[r²SCAN+rVV10] adsorbate-free Ta(110), surface Ta atom (bonded to 2 H and 10 Ta, and to 2 Si of the adsorbate; 0.1 Å above the adsorbate-free surface's top heavy atom) beside reacted Si2H6 (split into H2Si2 (on Ta) and 4 × H (on Ta)), surface coverage 0.81 nm⁻² (remark: other products may be lower): d_min(Ta–H) = 1.99 Å, longest Ta-H bond distance = 2.01 Å, shortest Ta–Ta bond length = 2.81 Å, Ta-Ta bond length (max) = 3.62 Å, shortest Ta–Si_ads bond distance = 2.57 Å, longest Ta–Si bond length to the adsorbate = 2.81 Å